Computed values

| Compound | Space group | System | Method | Calculated Eg (direct) [eV] | Strain-induced change in total energy [meV atom⁻¹] | Uniaxial normal stress (compression negative) [GPa] |
|---|---|---|---|---|---|---|
| Al2Se3S2 | Cm | [010] axis strained uniaxially by -2% | HSE06 | 2.909 | 2.777 | -1.776 |